| formula | space group | functional | 5d-projected electron count per Pr site in the occupied bands | centre of gravity of the occupied Pr 5d states with respect to the top of the valence band [eV] | 5d-projected electron count per Nd site in the occupied bands | centre of gravity of the occupied Nd 5d states with respect to the top of the valence band [eV] | 4d-projected electron count per Zr site in the occupied bands | centre of gravity of the occupied Zr 4d states with respect to the top of the valence band [eV] |
|---|---|---|---|---|---|---|---|---|
| praseodymium neodymium zirconium oxide (Pr3NdZr4O14) | R-3m | r2SCAN | 1.2 | -2.35 | 1.2 | -2.34 | 1.7 | -2.78 |